DFT results

| Compound | Symmetry | System | Theory | Remark | Transverse orbital magnetoresistance Δρ/ρ (averaged over three axes, with field times mean free path at 100 T nm) [%] | Transverse orbital magnetoresistance Δρ/ρ (averaged over three axes, with field times mean free path at 1000 T nm) [%] | Longitudinal orbital magnetoresistance Δρ/ρ (averaged over three axes, with field times mean free path at 100 T nm) [%] | Longitudinal orbital magnetoresistance Δρ/ρ (averaged over three axes, with field times mean free path at 1000 T nm) [%] |
|---|---|---|---|---|---|---|---|---|
| Pd3Ti2 | Cmcm | crystal structure from r²SCAN, lattice constants ordered c < b < a | r2SCAN with spin–orbit coupling + Boltzmann transport with a constant mean free path | not checked against measurements | 3.5 | 76 | 1.7 | 29 |
| SrRu4Sb12 | Im-3 | r2SCAN structure | HSE06 + Boltzmann transport with a constant mean free path | not checked against measurements | 3.9 | 89 | 1.6 | 19 |
| B2 IrAl | Pm-3m | r2SCAN structure | HSE06 + Boltzmann transport with a constant mean free path | not checked against measurements | 1.4 | 45 | 0.16 | 2.5 |
| AsSb3Zr5 | P6_3/mcm | r2SCAN lattice parameters and atomic positions | HSE06 + Boltzmann transport with a constant mean free path | not checked against measurements | 4.9 | 98 | 2.9 | 34 |
| NbRh | P2/m | r2SCAN structure, axes b < a < c | PBEsol + Boltzmann transport with a constant mean free path | not checked against measurements; the lattice has imaginary phonons at 295 K in one or more functionals | 2.1 | 50 | 0.79 | 17 |
| Y5Ir2 | C2/c | r2SCAN structure, axes b < c < a | LAK + Boltzmann transport with a constant mean free path | not checked against measurements | 5.1 | 110 | 2.5 | 38 |
| CaIn2Pd | Cmcm | r²SCAN geometry, a < c < b setting | LAK + Boltzmann transport with a constant mean free path | not checked against measurements | 2.6 | 55 | 0.92 | 21 |
| AlPd2Y | P6_3/mmc | r2SCAN lattice parameters and atomic positions | LAK + Boltzmann transport with a constant mean free path | not checked against measurements | 2.4 | 45 | 1.2 | 18 |
| As2BaCu4 | R-3m | r2SCAN lattice parameters and atomic positions | HSE06 + Boltzmann transport with a constant mean free path | not checked against measurements | 0.98 | 47 | 0.39 | 14 |
| CCdTi2 MAX phase | - | r2SCAN lattice parameters and atomic positions | r2SCAN + Boltzmann transport with a constant mean free path | not checked against measurements | 1.1 | 45 | 0.54 | 9.6 |
| La2NiGa10 | I4/mmm | r2SCAN structure | HSE06 + Boltzmann transport with a constant mean free path | not checked against measurements | 8.7 | 200 | 4.1 | 36 |
| Os4Al13 | C2/m | r2SCAN structure, axes b < c < a | r2SCAN + Boltzmann transport with a constant mean free path | not checked against measurements | 1.8 | 47 | 0.94 | 20 |
| HPd3Tl | Pm-3m | r2SCAN lattice parameters and atomic positions | HSE06 + Boltzmann transport with a constant mean free path | not checked against measurements | 1.2 | 49 | 0.17 | 4.1 |
| AlB2-type Si2Y | - | r2SCAN lattice parameters and atomic positions | r2SCAN + Boltzmann transport with a constant mean free path | not checked against measurements; the lattice has imaginary phonons at 295 K in one or more functionals | 1.2 | 35 | 0.87 | 20 |
| CoGe2Y | Cmcm | after r2SCAN structural relaxation, unit cell with c < a < b | LAK + Boltzmann transport with a constant mean free path | not checked against measurements | 1.4 | 36 | 0.72 | 18 |
| B2 PdCu | Pm-3m | r2SCAN structure | HSE06 + Boltzmann transport with a constant mean free path | not checked against measurements | 0.20 | 11 | 0.028 | 1.1 |